Simulation summary

With AM05, we obtain for In$_{5}$Sn [C2] a D(E) averaged from about 0.2 eV below to about 0.2 eV above E$_{F}$ of 0.473 states/eV per atom.